First-principles data

compound & symmetry & system & theory & remark & result \\
\hline
K$_{2}$YSbTe$_{4}$ & P2/m & neutral Y monovacancy (VY), 32 atoms per supercell & r²SCAN & doubtful: the moment doesn't fit the electron count, so bands are partly filled on this k-mesh & net spin magnetisation per cell 2.861 μB; largest atomic spin magnetic moment 0.169 μB \\
La$_{2}$AgSi$_{3}$ & Fmmm & - & N12 & - & near-Fermi-level density of states (DOS, window half-width ≈ 0.4 eV) 0.422 states/eV per atom \\
Sc$_{2}$MoGa$_{5}$ & I4mm & (100) surface, film thickness 9.2 Å & r²SCAN & - & workfunction 4.44 eV \\
Cd$_{2}$ZnHg$_{5}$S$_{6}$Se$_{2}$ & P1 & - & PBEsol+D3 & doubtful: it includes the strain energy of another functional's geometry & ΔE$_{f}$ -0.44 eV per atom \\
WMoSeTe3 & Pmn21 & sheet, 2 layers & rVV10 & - & electron band mass 0.53 m_0 \\
Mg$_{3}$Sn$_{5}$O$_{8}$ & Pm & neutral O monovacancy (VO) (site 4 of 8), 32-atom simulation cell, with respect to the elemental phases & LDA & doubtful: it includes the strain energy of another functional's geometry & energy of formation 4.74 eV \\
YSc2N3 & P4/nmm & (001) surface, 13.8 Å film & LDA & - & workfunction 2.72 eV \\
Cs2AsF5 & I4mm & - & r²SCAN & doubtful & hole eff. mass (directional harmonic avg.) 8.028 m_0 \\